Crystal	System	Functional	Mean bond length from Ru to the ligand's sulfuryl O [Å]	Average Ru–OH₂ bond length [Å]	Number of H-bonds donated to outer-shell waters	no. of H-bonds accepted from outer H₂O
[Ru(SO4)2(H2O)4]⁻ dissolved in water	octahedral, doublet, ligand bound by 2 sulfuryl O; ligand, in any protonation state: sulfate	B3LYP-D4/C-PCM with 12 explicit outer waters	2.024	2.077	3	10